Calculated properties

## gaseous Ru(CO)2(CNMe)⁺, doublet, cation of: dicarbonyl(methyl isocyanide)ruthenium
ωB97X-D3(BJ) results
minimum center–ligand bond length r(Ru–C): 1.847 Å
max. central atom-ligand distance d(Ru-C): 2.056 Å
smallest carbon–ruthenium–carbon angle: 89 degrees
maximum C-Ru-C angle: 180 degrees

## a free-standing (111) film of 6 cation layers cut from polar orthorhombic (Pca21) ZrO2, polar axis c, bare
r2SCAN+rVV10 results
remark: not checked against measurements
normalised mid-film polar displacement δ/δ_bulk along the bulk displacement direction: 75 %
in-plane cation–anion polar displacement magnitude δ∥ at the film center: 0.220 Å
relative cation–anion displacement at the centre of the film (positive for cations shifted towards the positive surface): 0.066 Å

## cation-codoped polar orthorhombic ZrO2 containing Al (9.38% of cation sites) and V (9.38% of cation sites), 0 GPa, Zr26Al3V3O64 quasirandom supercell, single configuration, single domain, 1-axis on the long axis, 3-axis on the polarization vector as defined from cubic fluorite
r2SCAN+rVV10 results
remark: not checked against measurements; the polar phase is strongly distorted; functionals disagree widely
d33,f with in-plane substrate clamping, along c: -2.38 pm/V

## Al (space group Fm-3m), Rh on Al's site at the 1/2⟨110⟩ edge dislocation, Burgers vector 1/2⟨110⟩, line along ⟨112⟩, glide plane (111), one defect per 9.8 Å of line
RPBE on PBEsol geometries results
remark: the same calculation in r2SCAN missed its lab check
binding energy to the dislocation (positive = attractive): 0.23 eV

## NH2/H-terminated AlN(10-10) (one NH2 on each top-layer Al, one H on each top-layer N), Al atom (in C4H10AlO; bonded to O and C, and to 2 N of the surface) of the adsorbed product of the step N-H* + AlMe2(OiPr) → N-AlMe(OiPr)* + CH4, surface coverage 1.08 nm⁻²
HSE06 ΔSCF on r2SCAN+rVV10 geometries results
remark: its lab check passed, but had no case like this; the product may have lower forms
binding energy offset of the aluminum 2p3/2 photoemission peak from the substrate's own peak: 0.16 eV

## initially bare Ge(100), with buckled dimers (p(2×2)), after adsorbing 9.4 O per nm², 1.28 nm² cell
RPBE//r2SCAN+rVV10 results
remark: a rebuilt layer, which a real surface needn't reach; r2SCAN+rVV10 missed its lab check on level shifts
change in the vacuum level from the unmodified surface, with potentials aligned deep in the slab: 0.62 eV

## MoH2Cp2 adsorbed on Si-terminated hexagonal MoSi2(10-11)
rev-vdW-DF2 results
adsorption zero-point energy difference, adsorbed minus free state: -0.01 eV
net atoms-in-molecules (AIM) charge of the adsorbate: 0.00 e
ΔΦ (after minus before adsorption) at one adsorbate per 1.78 nm²: -1.06 eV
highest harmonic vibrational frequency of the adsorbate: 3164 cm-1

## rutile titanium dioxide (space group P42/mnm, #136), substitutional Zn impurity at the Ti site, net charge 0 e
DFT (r2SCAN) results
Bader charge of one O atom 3.5 Å from the defect center: -1.18 e
Ti Bader charge (mean of 2 atoms, 3.5 Å from defect centre): 2.34 e
Bader charge of one Ti atom 3.6 Å from the defect center: 2.33 e
Bader charge of one O atom 3.6 Å from the defect center: -1.17 e
Bader charge of one Ti atom 3.9 Å from the defect center: 2.29 e
Bader charge of one O atom 4.3 Å from the defect center: -0.69 e